Calculated properties

interstitial C close to the interfaces between SiO2 and both polar basal faces of 4H-SiC (model 3) (3.6 Å into the 4H-SiC from interface 2, the C face, (000-1), of 4H-SiC against SiO2, bonded to 1 C + 3 Si at charge +2, bonded to 1 C + 3 Si at charge -2) was studied in r2SCAN (remark: one site in one model; shallow levels aren't counted; includes a wider rearrangement of the stack; its depth differs with its charge), where its equilibrium charge state for EF = E_VBM of 4H-SiC equals 2 e and its stable charge q for a Fermi energy at the 4H-SiC conduction-band edge equals -2 e.